Calculated properties

- rhombohedral yttrium oxyfluoride (space group R-3m), niobium-for-yttrium substitution (Nb_Y): DD-RSH-CAM shortest Nb–O separation, defect charge -2 2.06 Å, Nb dopant offset from the lattice site at q = -2 0.86 Å, shortest Nb–O separation, defect charge -3 2.17 Å, Nb dopant offset from the lattice site at q = -3 0.90 Å, shortest Nb–O separation, defect charge -4 2.07 Å, Nb dopant offset from the lattice site at q = -4 0.76 Å
- amorphous In-Ga-Zn oxide (In:Ga:Zn = 3:1:1), O atom (of a hydroxyl; neighbours Ga at 1.88 Å (which has 4 O), Zn at 2.15 Å (5 O), In at 2.32 Å (6 O); H at 1.023 Å; 1.02 Å from the defect) at interstitial H (charge +1; as a hydroxyl; nearest metals In at 2.5 Å, Ga at 2.6 Å, Zn at 2.6 Å, In at 2.6 Å and In at 2.7 Å), 1 eV broadening, energy scale calibrated to ZnO's measured peak: LAK with a full core hole on r²SCAN geometries (remark: such values missed their lab check; a learned potential made the glass) O K-edge onset energy (σ = 0.25 Mb) 533.75 eV, centre of gravity of the oxygen K-edge X-ray absorption spectrum over 528–548 eV 539.98 eV, O K-edge NEXAFS peak position (1st of 2) 535.9 eV, energy of the 2nd of 2 peaks in the O K-edge XANES 539.5 eV
- zinc-blende InAs (space group F-43m), Be on In's site, charge -1: HSE06 (partly with r²SCAN force constants) + T-matrix (remark: not checked against measurements; the defect's scattering is probably a little low; a charged defect's resonance can depend on the cell's size) ν_res, lowest resonant scattering frequency of phonons, sharp or broad, from phase shifts 2.7 THz
- glassy Ga2O3, O atom (bonded to 3 Ga; 2.54 Å from the defect) at an O vacancy (charge 0; the missing O was bonded to 4 Ga; nearest metals Ga at 2.0 Å, Ga at 2.1 Å, Ga at 2.3 Å, Ga at 2.3 Å and Ga at 3.1 Å): LAK on r²SCAN geometries (remark: such values missed their lab check; a learned potential made the glass) ¹⁷O C_Q 3.86 MHz
- layered hexagonal phase of AlN containing magnesium at 16.7% and silicon at 16.7% of the cation sites, constrained to stay flat, epitaxial constraint: wurtzite-phase (0001), biaxial strain -3%, single quasirandom configuration, Al32Mg8Si8N48: r²SCAN+rVV10 ECN(N) 3.3, average first-shell bond length of N 1.769 Å
- bilayer of SnSSe (S-Sn-Se from the bottom) in AbC AcB stacking, site letters run upward through the stack, cations lowercase and anions uppercase: rev-vdW-DF2 (remark: not checked against measurements) VB edge position relative to E_vac on the upper side -5.945 eV, conduction-band minimum (CBM) measured from the upper-surface vacuum level -5.370 eV
- HfO2 (hafnium oxide) (space group Pca2_1), aluminum–aluminum defect pair (Al_Hf–Al_Hf), charge -1, spin 1/2, about C1 symmetry, nucleus: Hf with 7 O at 2.05 to 2.33 Å, 3.48 Å from the atom with the most spin: HSE06 hybrid DFT (remark: this charge is never the stable one; the electron may be partly the host's own) atomic spin population (Voronoi partitioning) -0.001 electrons, d-orbital spin population in the atom's PAW sphere -0.001 electrons
- O interstitial near the amorphous La2O3/amorphous SiO2 interface, distance to interface 1 = 3.3 Å, in a-La2O3, local coordination 3 La + 1 O at q = 0, 4 La at q = -2: r2SCAN meta-GGA (remark: one site in one model; the defect moves or rebonds away from this site; not converged with the cell's size; the same calculation in HSE06 missed its lab check) defect effective U parameter centered on charge state -1 -0.82 eV
- amorphous InGaZnO_x (In/Ga/Zn molar ratio 1/4/1), In atom (neighbours O at 2.04, 2.15, 2.17, 2.19, 2.22 and 2.35 Å; nearest metal Ga at 2.99 Å), melt-quench model no. 6, without defects: HSE06 ΔSCF on r²SCAN geometries (remark: not checked against measurements; a learned potential made the glass) core-electron binding energy shift ΔCEBE of In 3d from the In mean in the defect-free film -0.39 eV
- BN (space group F-43m), interstitial He, in the lowest form on its migration path: HSE06 hybrid DFT (remark: not checked against measurements) isotropic elastic dipole in charge state 0 (positive for lattice expansion) 9.9 eV
- hydroxylated (-111) face of monoclinic-phase ZrO2 bearing 4.5 bridging OH groups per square nanometer, Zr atom (bonded to 4 N, and to 2 O of the surface) of intact adsorbed Zr(NMe2)4, adsorbed at an areal density of 0.75/nm²: r²SCAN ΔSCF on r²SCAN+rVV10 geometries (remark: its lab check passed, but had no case like this; its calibration, in a metal, may not carry over; a bond of the surface opens; less sure for a transition metal in a compound) Zr 3d5/2 binding energy (referenced to the vacuum level of the adsorbate-free surface, calibrated to one measured line) 185.57 eV
- rutile titanium dioxide, vacancy–magnesium defect pair (v_O–Mg_Ti), charge +1, spin 1/2, about C1 symmetry, nucleus: O with 2 Ti at 1.99 to 2.24 Å and 1 Mg at 2.00 Å, with the most spin: HSE06 hybrid DFT (remark: this charge is never the stable one) ¹⁷O hyperfine coupling (Axx + Ayy + Azz)/3 -51.1 MHz, ¹⁷O dipolar hyperfine coupling T (A∥ = a_iso + 2T) -129 MHz, CQ(¹⁷O) -13.8 MHz, quadrupolar asymmetry parameter ηQ 0.20, atomic spin population (Voronoi partitioning) 0.865 electrons, integrated s spin density inside the atomic PAW sphere 0.013 electrons
- Pt(MeCp)Me3 adsorbed on Si(100)-(2×1), with one NH2 and one H on each dimer, and every NH2 on the same side of the row, molecular adsorption, coverage 0.85 nm⁻²: r²SCAN+rVV10 E_def,surf 0.01 eV, ΔE_def of the adsorbate 0.02 eV, interaction energy of the deformed adsorbate and surface -0.68 eV, ΔEc,nl on adsorption (nonlocal dispersion term) -0.46 eV
- clean GaAs(001)-β2(2×4), reaction PH2C(CH3)3(g) → PHC(CH3)3* + H* (dissociative adsorption) at the two atoms of one dimer (bare As and bare As), top dimer, 2.55 nm² surface cell: transition-state theory on ωB97M-V//r²SCAN+rVV10 (remark: r2SCAN+rVV10 missed its lab check on barriers; the adsorbed state is at another site) log10[k(400 °C)/s⁻¹], starting from the adsorbed state -2.5, log10[k(550 °C)/s⁻¹], starting from the adsorbed state 0.3, log10[k(700 °C)/s⁻¹], starting from the adsorbed state 2.2
- Mo (molybdenum) (space group Im-3m), random substitution of molybdenum by titanium, c = 12.0/100 per lattice site: r²SCAN on PBEsol geometries density of states at the Fermi level 0.50 states/(eV atom)
- ordered Hf0.5Zr0.5O2 (space group Pc), yttrium–strontium defect pair (Y_Hf–Sr_Hf), polar orthorhombic phase, Hf and Zr in alternate (001) planes, charge 0, spin 1/2, about C1 symmetry, nucleus: Y with 8 O at 2.11 to 2.53 Å, part of the defect, 4.35 Å from the atom with the most spin: r²SCAN on HSE06 geometries (remark: a lower, rearranged state exists; the isotropic part lacks core polarization) isotropic hyperfine constant a of yttrium-89 -0.34 MHz, anisotropic ⁸⁹Y hyperfine parameter b (A∥ = a + 2b) -0.42 MHz